{"compound": "reaction Ir(CH2CHCHCH2)(Cp)* → Ir(cyclo[CCHCHCHCH])(CH2CHCHCH2)* + H* on Ir(211)", "method": "harmonic transition-state theory on RPBE//rev-vdW-DF2", "remark": "the barrier may be far too high, as the path may not begin at the reactant's lowest pose; DFT didn't follow the whole path", "log10 of the forward rate coefficient in s⁻¹ at 200 °C": 6.5, "log10 of the forward rate coefficient in s⁻¹ at 300 °C": 7.7, "log10 of the forward rate coefficient in s⁻¹ at 400 °C": 8.5, "300 °C reverse rate constant per site at unit coverages, log10(k/s⁻¹)": -11.1, "log10 of the reactive sticking coefficient at 300 °C": 0.0}
{"compound": "clean W(110)", "system": "surface W atom (bonded to 10 W, and to N and Si of the adsorbate; 0.1 Å above the adsorbate-free surface's top heavy atom) beside reacted SiH3(NiPr2) (split into C6H16NSi (on W) and H (on W)), at a coverage of 0.88/nm²", "method": "r2SCAN+rVV10", "remark": "other products may be lower", "lower end of the W–W bond-length range [Å]": 2.70, "maximum bond distance r_max(W–W) [Å]": 3.21, "r(W_surf–N_ads) [Å]": 2.32, "r(W_surf–Si_ads) [Å]": 2.76}
{"compound": "low-density a-InGaZnO₄ model with ρ = 4.75 g·cm⁻³", "system": "O atom (bonded to 1 In and 2 Ga; 3.72 Å from the defect) at an O vacancy (charge +2; the missing O was bonded to 1 In, 1 Ga and 1 Zn; nearest metals Zn at 2.3 Å, In at 3.3 Å, Ga at 3.3 Å and In at 3.6 Å)", "method": "LAK on r2SCAN geometries", "remark": "such values missed their lab check; a learned potential made the glass", "¹⁷O quadrupolar coupling constant C_Q [MHz]": 4.98}
{"compound": "rutile TiO₂ codoped with 2 P_Ti and 2 N_O per 8 f.u.", "system": "lowest-energy configuration in the search, zero-stress geometry, symmetry C2, a ≤ b along the parent rutile axes", "method": "DFT-LDA", "remark": "not checked against measurements; the rutile cell is partly reconstructed", "cell parameter a [Å]": 4.572, "b-axis lattice constant [Å]": 4.572, "c lattice parameter [Å]": 2.965, "volume per f.u. [Å³]": 30.81, "maximum deviation of the cell angles from 90° [degrees]": 4.0}
{"compound": "unimolecular decomposition of (COF)₂(g) to CFCFO(g) and O(g)", "system": "parent molecule: oxalyl fluoride", "method": "r2SCAN-D4//ωB97X-D3(BJ)", "remark": "not checked against measurements; a ground state's spin is unsure", "bond dissociation energy at 0 K [eV]": 7.86}
{"compound": "non-crystalline In–Ga–Zn oxide with [In]:[Ga]:[Zn] = 1:1:2", "system": "O atom (bonded to 1 Ga and 3 Zn; 3.19 Å from the defect) at interstitial H (charge -1; as a hydroxyl; nearest metals Zn at 2.4 Å, Zn at 2.5 Å, Zn at 2.6 Å, In at 2.8 Å and Zn at 3.1 Å)", "method": "DFT (r2SCAN)", "remark": "not checked against measurements; a learned potential made the glass; it may ionize in a larger cell; metals trap two of the electrons, and in HSE06 such forms are almost never as stable as charge +1; without the cell's charged background, about 0.2 eV higher per unit of positive charge; with the core hole its sign may differ", "initial-state chemical shift of the O 1s binding energy from its mean in the defect-free film [eV]": 0.59, "ΔEB(O 1s, initial state) with respect to the same site in the defect-free cell [eV]": -0.05}
{"compound": "H/Si(110) (H-capped everywhere but the reacting site)", "system": "band of the Ge-H stretch of GeH bonded to two Ge (one mode per cell) at the reacting site after the step GeH3* → GeH* + H2(g) (at two bonded surface atoms (Ge-GeH3 and Ge-H)), 1.3 nm² surface cell", "method": "rev-vdW-DF2", "remark": "not checked against measurements; the product may have lower forms", "IR intensity per cell with the field normal to the surface [km/mol]": 1.4}
{"compound": "O vacancy near the interface in HfO₂/SiO₂/Si(110)", "system": "in HfO₂ (amorphous), distance 4.8 Å to the first SiO₂–HfO₂ boundary, interface 2, site with 3-fold hafnium coordination", "method": "hybrid DFT (HSE06)", "remark": "one site in one model; not converged with the cell's size; a lower structure may be missing; this method missed its lab check", "energy of the +2/+1 charge transition level above the valence-band maximum of silicon [eV]": 0.93, "E_CBM(Si) − ε(+2/+1) [eV]": 0.20, "defect level (+2/+1) above EV of a-SiO₂ [eV]": 4.64, "conduction band minimum of amorphous SiO₂ minus the (+2/+1) charge transition level [eV]": 2.83, "defect level (+2/+1) above EV of a-HfO₂ [eV]": 3.64, "conduction band minimum of amorphous HfO₂ minus the (+2/+1) charge transition level [eV]": 1.92}
{"compound": "CH₃CH(CH₃)NCCH₃* → CH₃C(CH₃)NCCH₃* + H* on the Si-terminated CoSi₂(111) surface", "method": "rev-vdW-DF2", "remark": "this method missed its lab check", "barrier height from the adsorbed reactant to the transition state [eV]": 1.22}
{"compound": "CCHCCHO* + O* → CCHCCO* + OH* on Ru(10-15)", "method": "r2SCAN+rVV10//rev-vdW-DF2", "remark": "the same calculation in rev-vdW-DF2 missed its lab check; a much lower path may exist", "activation energy relative to the separately adsorbed reactants [eV]": 2.42}
{"compound": "α-Ge", "system": "Co at a substitutional site (CoGe), most stable geometry for each charge state", "method": "DD-r2SCAN", "(-/2-) thermodynamic transition level above the valence band edge [eV]": 0.32, "pressure coefficient of ε(-1/-2) − EV [meV/GPa]": 19, "pressure coefficient of EC − ε(-1/-2) [meV/GPa]": 29, "measured": "Ge (Fd-3m): defect level above the valence band = 0.25 eV (for Co, double acceptor, first ionization)"}
{"compound": "amorphous InGaO_x (In/Ga = 2/1)", "system": "H atom (of a hydroxyl; nearest O at 0.973 and 2.25 Å; its O has Ga at 1.91 Å (which has 5 O), In at 2.32 Å (6 O)) at interstitial H (charge +1; as a hydroxyl; nearest metals Ga at 2.4 Å, In at 2.7 Å, Ga at 2.8 Å, Ga at 3.0 Å and In at 3.2 Å)", "method": "DFT (r2SCAN)", "remark": "such values missed their lab check, which had only other elements; a learned potential made the glass", "C_Q(²H) [MHz]": 0.274, "ηQ": 0.09}
{"compound": "wurtzite-type GaN with erbium substituted on 4.17% of the cation sites", "system": "cell and ions relaxed to zero stress, single Ga₄₆Er₂N₄₈ SQS cell", "method": "hybrid DFT (HSE06)", "remark": "not checked against measurements", "low-frequency dielectric constant for E ⊥ c, clamped cell": 9.48, "ε33^S (static)": 10.60}
{"compound": "free-standing rs-MgO(110) (bulk space group Fm-3m, thickness of 9 cation layers)", "system": "uncovered surfaces", "method": "r2SCAN+rVV10", "remark": "not checked against measurements", "⟨dM–O⟩ for surface μ_4-O [Å]": 2.06, "average Bader charge of surface O_4c [e]": -1.64}
{"compound": "surface reaction Al(Me-amd)I(ads) → Al(Me-amd)(ads) + I(ads) on NiAl(110) with mixed Al/Ni termination", "system": "Me-amd: N,N'-dimethylacetamidinate", "method": "rev-vdW-DF2", "remark": "this method puts whole depositions too far uphill", "ΔE_rxn (species adsorbed separately) [eV]": 0.01}
{"compound": "an extra Sb atom in hydrogenated amorphous silicon carbonitride (SiCN:H) with 39% H", "system": "charge +2, Fermi level at mid-gap, mean over cells' lowest sites", "method": "DD-PBE0 on r2SCAN geometries", "remark": "not checked against measurements; the glass is a bond-switching model", "solution energy with a gas-phase Sb atom as reference [eV]": 1.74}